DFT results

ωB97M-V/SMD//B3LYP-D4 gives H3PO4-induced splitting of Si(OSiH3)2(OCH3)-OSiH3 (SiO2 model cluster) at its Si–O bond under aqueous conditions (3 further explicit waters, etchant at 1 mol/L, associative path) (remark: this method missed its lab check; a lower path may exist) a ΔG‡ component at 25 °C from the electronic energy in vacuum of -53.0 kJ mol⁻¹, a solvation part of ΔG_act (continuum model, T = 25 °C) of 59.2 kJ mol⁻¹, a zero-point component ΔE_ZPE of the Gibbs activation energy at 25 °C of 1.1 kJ mol⁻¹, a thermal enthalpy component of the free energy barrier at 25 °C of -3.2 kJ mol⁻¹ and an entropy correction (-TΔS) to the Gibbs activation energy at 25 °C of 67.7 kJ mol⁻¹.
ωB97M-V/SMD//B3LYP-D4 predicts that the aqueous cleavage of the Si-O bond of SiH2(SiH3)-OH (a cluster model of silicon) by water (helped by H3PO4) (3 further explicit waters, etchant at 1 mol/L, associative path) (remark: this method missed its lab check) has a ΔG‡ component at 25 °C from the electronic energy in vacuum of 13.3 kJ mol⁻¹, a solvation part of ΔG_act (continuum model, T = 25 °C) of -1.8 kJ mol⁻¹, a zero-point component ΔE_ZPE of the Gibbs activation energy at 25 °C of 0.4 kJ mol⁻¹, a thermal enthalpy component of the free energy barrier at 25 °C of 0.5 kJ mol⁻¹ and an entropy correction (-TΔS) to the Gibbs activation energy at 25 °C of 50.0 kJ mol⁻¹.
ωB97M-V/SMD//B3LYP-D4 gives the aqueous cleavage of the Si-O bond of Si(OH)3-OSi(CH3)3 (a cluster model of a silylated oxide or low-k film) by H3PO4 (3 further explicit waters, etchant at 1 mol/L, associative path) (remark: this method missed its lab check) a ΔG‡ component at 25 °C from the electronic energy in vacuum of -40.6 kJ mol⁻¹, a solvation part of ΔG_act (continuum model, T = 25 °C) of 47.3 kJ mol⁻¹, a zero-point component ΔE_ZPE of the Gibbs activation energy at 25 °C of 7.2 kJ mol⁻¹, a thermal enthalpy component of the free energy barrier at 25 °C of -6.2 kJ mol⁻¹ and an entropy correction (-TΔS) to the Gibbs activation energy at 25 °C of 70.8 kJ mol⁻¹.
ωB97M-V/SMD//B3LYP-D4 gives the aqueous cleavage of the In-O bond of In(OH)2(H2O)-OZn(OH)(H2O)2 (a cluster model of an oxide of In, Ga, Zn or Sn, such as IGZO or ITO) by water (3 further explicit waters, in pure water, hydrolysis) (remark: this method missed its lab check; the metal has fewer neighbors than in many solids, so may react far more easily than its film; the metal may hold too few waters; ωB97M-V's barriers on metals are below measured ones; forms with a further bridge, which can be much lower, were left out) a ΔG‡ component at 25 °C from the electronic energy in vacuum of 126.5 kJ mol⁻¹, a solvation part of ΔG_act (continuum model, T = 25 °C) of -88.4 kJ mol⁻¹, a zero-point component ΔE_ZPE of the Gibbs activation energy at 25 °C of -7.0 kJ mol⁻¹, a thermal enthalpy component of the free energy barrier at 25 °C of 0.4 kJ mol⁻¹ and an entropy correction (-TΔS) to the Gibbs activation energy at 25 °C of 0.0 kJ mol⁻¹.
ωB97M-V/SMD//B3LYP-D4 gives the aqueous oxidation of the Si-Si bond of SiF3-Si(GeH3)3 (a cluster model of SiGe) by HO2⁻ (3 further explicit waters, etchant at 1 mol/L, multistep oxidation) (remark: this method missed its lab check; another path, with a much lower barrier, may be taken instead) a ΔG‡ component at 25 °C from the electronic energy in vacuum of 9.6 kJ mol⁻¹, a solvation part of ΔG_act (continuum model, T = 25 °C) of 32.3 kJ mol⁻¹, a zero-point component ΔE_ZPE of the Gibbs activation energy at 25 °C of -5.0 kJ mol⁻¹, a thermal enthalpy component of the free energy barrier at 25 °C of -0.5 kJ mol⁻¹ and an entropy correction (-TΔS) to the Gibbs activation energy at 25 °C of 1.8 kJ mol⁻¹.
ωB97M-V/SMD//B3LYP-D4 gives the aqueous oxidation of the Ge-H bond of GeH(GeH3)2-H (a cluster model of germanium) by Br2 (3 further explicit waters, etchant at 1 mol/L, one-step oxidation) (remark: this method missed its lab check; rough, as its top isn't a saddle; ωB97M-V's barriers for Ge and SiGe are far above those from measured etch rates) a ΔG‡ component at 25 °C from the electronic energy in vacuum of -19.2 kJ mol⁻¹, a solvation part of ΔG_act (continuum model, T = 25 °C) of 2.5 kJ mol⁻¹, a zero-point component ΔE_ZPE of the Gibbs activation energy at 25 °C of -1.6 kJ mol⁻¹, a thermal enthalpy component of the free energy barrier at 25 °C of 4.8 kJ mol⁻¹ and an entropy correction (-TΔS) to the Gibbs activation energy at 25 °C of 44.4 kJ mol⁻¹.
ωB97M-V/SMD//B3LYP-D4 predicts that the aqueous cleavage of the Si-N bond of Si(NH2)2(OH)-NHSiH3 (a cluster model of silicon nitride) by NH2OH (by its O) (3 further explicit waters, etchant at 1 mol/L, associative path) (remark: this method missed its lab check; a deeper minimum may come first, from which it would be higher; ωB97M-V's Si-N barriers are far below those from measured etch rates) has a ΔG‡ component at 25 °C from the electronic energy in vacuum of 88.7 kJ mol⁻¹, a solvation part of ΔG_act (continuum model, T = 25 °C) of -96.2 kJ mol⁻¹, a zero-point component ΔE_ZPE of the Gibbs activation energy at 25 °C of 15.1 kJ mol⁻¹, a thermal enthalpy component of the free energy barrier at 25 °C of -0.8 kJ mol⁻¹ and an entropy correction (-TΔS) to the Gibbs activation energy at 25 °C of 53.4 kJ mol⁻¹.
ωB97M-V/SMD//B3LYP-D4 gives the aqueous cleavage of the Si-O bond of Si(OH)3-OB(OH)2 (a cluster model of borosilicate glass) by OH⁻ with N(CH3)4⁺ (3 further explicit waters, etchant at 1 mol/L, its parts already together, associative path) (remark: this method missed its lab check) a ΔG‡ component at 25 °C from the electronic energy in vacuum of 7.8 kJ mol⁻¹, a solvation part of ΔG_act (continuum model, T = 25 °C) of 48.6 kJ mol⁻¹, a zero-point component ΔE_ZPE of the Gibbs activation energy at 25 °C of -7.5 kJ mol⁻¹, a thermal enthalpy component of the free energy barrier at 25 °C of -4.0 kJ mol⁻¹ and an entropy correction (-TΔS) to the Gibbs activation energy at 25 °C of 10.7 kJ mol⁻¹.
ωB97M-V/SMD//B3LYP-D4 gives the aqueous cleavage of the Si-O bond of Si(CH=CH2)(CH3)2-OSiH3 (a cluster model of a silylated oxide or low-k film) by F⁻ (3 further explicit waters, etchant at 1 mol/L, associative path) (remark: this method missed its lab check) a ΔG‡ component at 25 °C from the electronic energy in vacuum of -31.2 kJ mol⁻¹, a solvation part of ΔG_act (continuum model, T = 25 °C) of 40.2 kJ mol⁻¹, a zero-point component ΔE_ZPE of the Gibbs activation energy at 25 °C of 12.6 kJ mol⁻¹, a thermal enthalpy component of the free energy barrier at 25 °C of -3.6 kJ mol⁻¹ and an entropy correction (-TΔS) to the Gibbs activation energy at 25 °C of 64.9 kJ mol⁻¹.
ωB97M-V/SMD//B3LYP-D4 predicts that the aqueous cleavage of the Si-C bond of Si(OH)2F-CH3 (a cluster model of a low-k organosilicate) by two HF (3 further explicit waters, etchant at 1 mol/L, its parts already together, associative path) (remark: this method missed its lab check; B3LYP-D4 and ωB97M-V disagree, so the saddle may be misplaced) has a ΔG‡ component at 25 °C from the electronic energy in vacuum of 88.7 kJ mol⁻¹, a solvation part of ΔG_act (continuum model, T = 25 °C) of -9.0 kJ mol⁻¹, a zero-point component ΔE_ZPE of the Gibbs activation energy at 25 °C of 5.4 kJ mol⁻¹, a thermal enthalpy component of the free energy barrier at 25 °C of 0.5 kJ mol⁻¹ and an entropy correction (-TΔS) to the Gibbs activation energy at 25 °C of 52.5 kJ mol⁻¹.
ωB97M-V/SMD//B3LYP-D4 predicts that aq. HO2⁻ oxidation of Si(GeH3)(OH)2-GeH3 (Si-Ge bond, cluster model for SiGe) (1 further explicit water, etchant at 1 mol/L, multistep oxidation) (remark: this method missed its lab check; with so few waters the barrier may be far off; ωB97M-V's barriers for Ge and SiGe are far above those from measured etch rates) has a ΔG‡ component at 25 °C from the electronic energy in vacuum of 3.8 kJ mol⁻¹, a solvation part of ΔG_act (continuum model, T = 25 °C) of 22.0 kJ mol⁻¹, a zero-point component ΔE_ZPE of the Gibbs activation energy at 25 °C of -0.7 kJ mol⁻¹, a thermal enthalpy component of the free energy barrier at 25 °C of -3.4 kJ mol⁻¹ and an entropy correction (-TΔS) to the Gibbs activation energy at 25 °C of 7.8 kJ mol⁻¹.
ωB97M-V/SMD//B3LYP-D4 gives the aqueous cleavage of the In-O bond of In(OH)2(H2O)-OSn(OH)3 (a cluster model of an oxide of In, Ga, Zn or Sn, such as IGZO or ITO) by HF2⁻ (3 further explicit waters, etchant at 1 mol/L, a path on which the metal first binds the new group) (remark: this method missed its lab check; the metal has fewer neighbors than in many solids, so may react far more easily than its film; the metal may hold too few waters; ωB97M-V's barriers on metals are below measured ones; forms with a further bridge, which can be much lower, were left out) a ΔG‡ component at 25 °C from the electronic energy in vacuum of 14.9 kJ mol⁻¹, a solvation part of ΔG_act (continuum model, T = 25 °C) of 41.7 kJ mol⁻¹, a zero-point component ΔE_ZPE of the Gibbs activation energy at 25 °C of -3.4 kJ mol⁻¹, a thermal enthalpy component of the free energy barrier at 25 °C of -1.3 kJ mol⁻¹ and an entropy correction (-TΔS) to the Gibbs activation energy at 25 °C of 1.8 kJ mol⁻¹.
ωB97M-V/SMD//B3LYP-D4 predicts that H3O⁺-assisted cleavage of the In–N bond by HF in water for the In(OH)2(H2O)-NHIn(OH)2(H2O) cluster model of InN (3 further explicit waters, etchant at 1 mol/L, its parts already together, a path on which the metal first binds the new group) (remark: this method missed its lab check; the metal has fewer neighbors than in many solids, so may react far more easily than its film; the metal may hold too few waters; ωB97M-V's barriers on metals are below measured ones; forms with a further bridge, which can be much lower, were left out) has a ΔG‡ component at 25 °C from the electronic energy in vacuum of 67.3 kJ mol⁻¹, a solvation part of ΔG_act (continuum model, T = 25 °C) of 3.0 kJ mol⁻¹, a zero-point component ΔE_ZPE of the Gibbs activation energy at 25 °C of 2.0 kJ mol⁻¹, a thermal enthalpy component of the free energy barrier at 25 °C of -6.3 kJ mol⁻¹ and an entropy correction (-TΔS) to the Gibbs activation energy at 25 °C of 12.9 kJ mol⁻¹.
ωB97M-V/SMD//B3LYP-D4 predicts that Ge-Si bond oxidation by H2O2 + NH3 in water (SiGe, cluster model GeH(SiH3)2-SiH3) (3 further explicit waters, etchant at 1 mol/L, its parts already together, multistep oxidation) (remark: this method missed its lab check; ωB97M-V's barriers for Ge and SiGe are far above those from measured etch rates) has a ΔG‡ component at 25 °C from the electronic energy in vacuum of 71.6 kJ mol⁻¹, a solvation part of ΔG_act (continuum model, T = 25 °C) of -57.0 kJ mol⁻¹, a zero-point component ΔE_ZPE of the Gibbs activation energy at 25 °C of 7.4 kJ mol⁻¹, a thermal enthalpy component of the free energy barrier at 25 °C of -0.2 kJ mol⁻¹ and an entropy correction (-TΔS) to the Gibbs activation energy at 25 °C of 55.9 kJ mol⁻¹.
ωB97M-V/SMD//B3LYP-D4 gives the aqueous cleavage of the Si-O bond of Si(OH)3-OGe(OH)3 (a cluster model of SiGe's oxide) by F⁻ with NH4⁺ (3 further explicit waters, etchant at 1 mol/L, its parts already together, associative path) (remark: this method missed its lab check) a ΔG‡ component at 25 °C from the electronic energy in vacuum of -34.5 kJ mol⁻¹, a solvation part of ΔG_act (continuum model, T = 25 °C) of 4.4 kJ mol⁻¹, a zero-point component ΔE_ZPE of the Gibbs activation energy at 25 °C of 12.5 kJ mol⁻¹, a thermal enthalpy component of the free energy barrier at 25 °C of -3.0 kJ mol⁻¹ and an entropy correction (-TΔS) to the Gibbs activation energy at 25 °C of 62.2 kJ mol⁻¹.
ωB97M-V/SMD//B3LYP-D4 predicts that the H2F3⁻-induced splitting of the Si–N bond of the water-solvated silicon nitride cluster Si(NHSiH3)2(NH2)-NH2 (3 further explicit waters, etchant at 1 mol/L, associative path) (remark: this method missed its lab check; another path, with a much lower barrier, may be taken instead; a deeper minimum may come first, from which it would be higher; ωB97M-V's Si-N barriers are far below those from measured etch rates) has a ΔG‡ component at 25 °C from the electronic energy in vacuum of 15.0 kJ mol⁻¹, a solvation part of ΔG_act (continuum model, T = 25 °C) of 29.4 kJ mol⁻¹, a zero-point component ΔE_ZPE of the Gibbs activation energy at 25 °C of -14.6 kJ mol⁻¹, a thermal enthalpy component of the free energy barrier at 25 °C of 5.1 kJ mol⁻¹ and an entropy correction (-TΔS) to the Gibbs activation energy at 25 °C of -12.5 kJ mol⁻¹.
ωB97M-V/SMD//B3LYP-D4 predicts that HF-induced splitting of Zr(OH)3-OZr(OH)3 (ZrO2 model cluster) at its Zr–O bond under aqueous conditions (4 further explicit waters, etchant at 1 mol/L, a path on which the metal first binds the new group) (remark: this method missed its lab check; the metal has fewer neighbors than in many solids, so may react far more easily than its film; the metal may hold too few waters; ωB97M-V's barriers on metals are below measured ones; forms with a further bridge, which can be much lower, were left out) has a ΔG‡ component at 25 °C from the electronic energy in vacuum of 99.5 kJ mol⁻¹, a solvation part of ΔG_act (continuum model, T = 25 °C) of -33.8 kJ mol⁻¹, a zero-point component ΔE_ZPE of the Gibbs activation energy at 25 °C of -13.0 kJ mol⁻¹, a thermal enthalpy component of the free energy barrier at 25 °C of -3.6 kJ mol⁻¹ and an entropy correction (-TΔS) to the Gibbs activation energy at 25 °C of 6.7 kJ mol⁻¹.
ωB97M-V/SMD//B3LYP-D4 predicts that H3PO4-induced splitting of GeCl(OH)2-OGeH3 (GeO2 model cluster) at its Ge–O bond under aqueous conditions (3 further explicit waters, etchant at 1 mol/L, associative path) (remark: this method missed its lab check) has a ΔG‡ component at 25 °C from the electronic energy in vacuum of -135.6 kJ mol⁻¹, a solvation part of ΔG_act (continuum model, T = 25 °C) of 97.3 kJ mol⁻¹, a zero-point component ΔE_ZPE of the Gibbs activation energy at 25 °C of 7.2 kJ mol⁻¹ and a thermal enthalpy component of the free energy barrier at 25 °C of -3.1 kJ mol⁻¹.
ωB97M-V/SMD//B3LYP-D4 gives the aqueous oxidation of the Si-Ge bond of SiH2-Ge on an edge of a ten-atom cage cut from silicon and capped with H, as on a (100) face, with Si elsewhere (a cluster model of SiGe) by H2O2 (3 further explicit waters, etchant at 1 mol/L, multistep oxidation) (remark: this method missed its lab check; ωB97M-V's barriers for Ge and SiGe are far above those from measured etch rates) a ΔG‡ component at 25 °C from the electronic energy in vacuum of 43.7 kJ mol⁻¹, a solvation part of ΔG_act (continuum model, T = 25 °C) of 22.0 kJ mol⁻¹, a zero-point component ΔE_ZPE of the Gibbs activation energy at 25 °C of -6.3 kJ mol⁻¹, a thermal enthalpy component of the free energy barrier at 25 °C of -2.4 kJ mol⁻¹ and an entropy correction (-TΔS) to the Gibbs activation energy at 25 °C of 59.5 kJ mol⁻¹.
ωB97M-V/SMD//B3LYP-D4 gives HF attack on the Si–H bond of SiF3-H in aqueous solution, with H3O⁺ present (3 further explicit waters, etchant at 1 mol/L, its parts already together, associative path) (remark: this method missed its lab check) a ΔG‡ component at 25 °C from the electronic energy in vacuum of 87.2 kJ mol⁻¹, a solvation part of ΔG_act (continuum model, T = 25 °C) of -79.7 kJ mol⁻¹, a zero-point component ΔE_ZPE of the Gibbs activation energy at 25 °C of 12.2 kJ mol⁻¹, a thermal enthalpy component of the free energy barrier at 25 °C of -0.3 kJ mol⁻¹ and an entropy correction (-TΔS) to the Gibbs activation energy at 25 °C of 52.6 kJ mol⁻¹.
ωB97M-V/SMD//B3LYP-D4 predicts that H3PO4-induced splitting of Sn(OH)3-OSn(OH)3 (SnO2 model cluster) at its Sn–O bond under aqueous conditions (4 further explicit waters, etchant at 1 mol/L, a path on which the metal first binds the new group) (remark: this method missed its lab check; rough, as its top isn't a saddle; the metal has fewer neighbors than in many solids, so may react far more easily than its film; the metal may hold too few waters; ωB97M-V's barriers on metals are below measured ones; forms with a further bridge, which can be much lower, were left out) has a ΔG‡ component at 25 °C from the electronic energy in vacuum of 138.1 kJ mol⁻¹, a solvation part of ΔG_act (continuum model, T = 25 °C) of -77.0 kJ mol⁻¹, a zero-point component ΔE_ZPE of the Gibbs activation energy at 25 °C of -12.5 kJ mol⁻¹, a thermal enthalpy component of the free energy barrier at 25 °C of 2.1 kJ mol⁻¹ and an entropy correction (-TΔS) to the Gibbs activation energy at 25 °C of -6.0 kJ mol⁻¹.
ωB97M-V/SMD//B3LYP-D4 gives H3O⁺-assisted cleavage of the Ge–O bond by HF in water for the GeH(SiH3)2-OH cluster model of SiGe (3 further explicit waters, etchant at 1 mol/L, its parts already together, associative path) (remark: this method missed its lab check; rough, as its top isn't a saddle) a ΔG‡ component at 25 °C from the electronic energy in vacuum of -70.7 kJ mol⁻¹, a solvation part of ΔG_act (continuum model, T = 25 °C) of 25.1 kJ mol⁻¹, a zero-point component ΔE_ZPE of the Gibbs activation energy at 25 °C of 9.3 kJ mol⁻¹, a thermal enthalpy component of the free energy barrier at 25 °C of 5.3 kJ mol⁻¹ and an entropy correction (-TΔS) to the Gibbs activation energy at 25 °C of 42.0 kJ mol⁻¹.
ωB97M-V/SMD//B3LYP-D4 gives the oxidation of the Si–Ge bond in SiH3-GeH3 (a cluster model of SiGe) by aqueous H2O2 in the presence of F⁻ (3 further explicit waters, etchant at 1 mol/L, its parts already together, multistep oxidation) (remark: this method missed its lab check; ωB97M-V's barriers for Ge and SiGe are far above those from measured etch rates) a ΔG‡ component at 25 °C from the electronic energy in vacuum of 8.5 kJ mol⁻¹, a solvation part of ΔG_act (continuum model, T = 25 °C) of 55.0 kJ mol⁻¹, a zero-point component ΔE_ZPE of the Gibbs activation energy at 25 °C of -6.4 kJ mol⁻¹, a thermal enthalpy component of the free energy barrier at 25 °C of 1.4 kJ mol⁻¹ and an entropy correction (-TΔS) to the Gibbs activation energy at 25 °C of 44.5 kJ mol⁻¹.
ωB97M-V/SMD//B3LYP-D4 predicts that Si-O bond breaking by F⁻ in the water-solvated Si(OSiH3)(CH3)2-OSiH3 cluster model of a low-dielectric-constant organosilicate (3 further explicit waters, etchant at 1 mol/L, associative path) (remark: this method missed its lab check) has a ΔG‡ component at 25 °C from the electronic energy in vacuum of -68.6 kJ mol⁻¹, a solvation part of ΔG_act (continuum model, T = 25 °C) of 73.9 kJ mol⁻¹, a zero-point component ΔE_ZPE of the Gibbs activation energy at 25 °C of 12.7 kJ mol⁻¹, a thermal enthalpy component of the free energy barrier at 25 °C of -5.1 kJ mol⁻¹ and an entropy correction (-TΔS) to the Gibbs activation energy at 25 °C of 69.4 kJ mol⁻¹.